Computed values

r2SCAN meta-GGA run on 2H-ScCuO2 (space group P63/mmc), at 5 GPa finished: lattice constant a = 3.178 Å, lattice constant c = 11.35 Å, density = 4.700 g/cm³, mean distance to the nearest neighbour = 1.886 Å, shortest distance from Sc to its first shell of neighbours = 2.101 Å, longest distance from Sc to its first shell of neighbours = 2.101 Å [measured: ScCuO2 (delafossite, 2H, P63/mmc) at ambient pressure: a = 3.223, c = 11.413 Å]